DFT results

hexagonal WC (10-10)/rhombohedral CuGaO2 (01-12) stack by r2SCAN+rVV10 with HSE06 band edges (remark: this method failed a lab check: a barrier's change between two metals on one substrate) -> Φ_Bn 1.22 eV, Φ_Bp 1.22 eV
F-43m ZnSe(111)A on Pnma SnSe(100) by r2SCAN+rVV10 with HSE06 band edges -> valence band offset ΔE_v (positive if lower in the substrate) -0.522 eV, conduction band offset ΔE_c (positive if lower in the substrate) 0.837 eV